Simulation summary

- reaction Mo(C6H6)* → Mo(cyclo[CCHCHCHCHCH])* + H* on Mo/N-terminated β-Mo2N(001): rev-vdW-DF2 (remark: this method puts whole depositions too far uphill) reaction energy (each species adsorbed separately) 0.04 eV